First-principles data

| crystal | symmetry | case | theory | remark | result |
|---|---|---|---|---|---|
| (0001) surface of α-quartz SiO$_{2}$ bearing 9.7 geminal silanols per nm² | - | band of the symmetric Si-O stretch of OH bonded to Si (2 modes per cell) at the reacting site before the step O-H* + HfCl4 → O-HfCl3* + HCl, in-plane cell area of 1.4 nm² | DFT-PBEsol | such values missed their lab check in r2SCAN+rVV10; less sure, as it couples to atoms that were held | intensity-weighted mean harmonic frequency 861 cm-1 |
| Ru(Me-amd)2(CO)2 adsorbed on Al-terminated RuAl(100) precovered with 22.3 Ru per nm² | - | 1.61 nm² cell, Me-amd: N,N'-dimethylacetamidinate | r²SCAN+rVV10//rev-vdW-DF2 | the same calculation in rev-vdW-DF2 missed its lab check on clean surfaces; may include the slab's own magnetism; an adsorbed state may be short-lived; the search may have missed a lower arrangement of the layer | adsorption energy ΔE$_{ads}$ (exothermic negative) -6.92 eV |
| H$_{2}$O$_{2}$* → OOH* + H* on Rh(111) with 2.5 Me-amd per nm² | - | 1.57 nm² cell, Me-amd: N,N'-dimethylacetamidinate | harmonic transition-state theory on RPBE//rev-vdW-DF2 | may be too fast, as any rise to the separated fragments isn't counted; a reactant or product has no intact minimum | lg(k$_{fwd}$/s⁻¹) at 200 °C 5.7; lg(k$_{fwd}$/s⁻¹) at 300 °C 6.8; lg(k$_{fwd}$/s⁻¹) at 400 °C 7.6 |
| hydroxylated anatase TiO2(001), with 4.7 terminal OH per nm² | - | reaction O-H* + O-Ti(C5Me5)(OMe)2* → (O)2Ti(C5Me5)(OMe)* + MeOH (later ligand exchange; following O-H* + Ti(C5Me5)(OMe)3 → O-Ti(C5Me5)(OMe)2* + MeOH; the grafted Ti is bonded to one O of the surface), 1.28 nm² cell | rev-vdW-DF2//r²SCAN+rVV10 | r2SCAN+rVV10 missed its lab check on barriers; a lower path may exist | E$_{act}$ 0.43 eV; backward barrier from the adsorbed products 0.32 eV; overall activation energy, largest rise from any state to a later one, with desorption included 0.55 eV |
| clean Si(100)-p(2×2) with buckled dimers | - | band of the rock of CH3 bonded to Si (mixed with the antisymmetric Si-C stretch of CH3 bonded to Si; the 3rd highest in wavenumber of 3 such; 2 modes per cell) at the reacting site after the step SiMe3Cl → SiMe3* + Cl*, in-plane cell area of 1.2 nm² | DFT-PBEsol | the product may have lower forms | intensity-weighted mean harmonic frequency 677 cm-1 |
| a-SiO$_{2}$ (1 OH per 6 Si, Si$_{36}$O$_{75}$H$_{6}$ supercell) | - | reaction Si-OH + H2S → Si-SH + H2O of one molecule with one Si-OH bond, scissile bond 1.61 Å, one site picked for a low-lying TS, Si reaction center bound to 4 O, departing O bound to 1 H and 1 Si at 125° from the scissile bond | PBE0-D3(BJ) on r²SCAN+rVV10 geometries | the same calculation in r2SCAN+rVV10 missed its lab check on reaction energies; the glass is a bond-switching model | E(reacted glass) + E(gas-phase by-product) − E(pristine glass) − E(gas-phase reactant) 0.69 eV |
| O$_{3}$(ads) → O$_{2}$(ads) + O(ads) on Ir(111) at a PF$_{3}$ precoverage of 2.9 nm⁻² | - | in-plane cell area 1.03 nm² | harmonic transition-state theory on RPBE//rev-vdW-DF2 | no saddle, as the path falls straight to the products | common logarithm of the rate constant of the back reaction in s⁻¹ per site, at 300 °C and unit coverages -4.1; log10(reaction probability per collision from the gas) at 300 °C, site blocking by the layer ignored 0.0 |
| NbSi$_{2}$ | P6$_{2}$22, hexagonal | Re diffusing by the vacancy mechanism, substituting for Nb, as a complex with a vacant Nb site | DFT (r2SCAN) | not checked against measurements | vacancy–solute binding energy, positive for attraction 0.40 eV |